DFT results

Within DFT-HSE06, interstitial H near the interface of SiO2 on the polar faces of 4H-SiC (1.2 Å into the amorphous SiO2 from interface 1, the Si face, (0001), of 4H-SiC against SiO2, bonded to 1 C at charge +2, bonded to 1 Si at charge -1) (remark: one site in one model; this method missed its lab check) is found to have a +1/0 CTL referenced to the 4H-SiC VBM of 1.65 eV, a thermodynamic charge-transition level ε(+1/0) below the conduction-band minimum of 4H-SiC of 1.48 eV, a +1/0 trap level above the valence band edge of amorphous SiO2 of 3.88 eV and an energy from the +1/0 transition level up to the amorphous SiO2 CBM of 3.59 eV.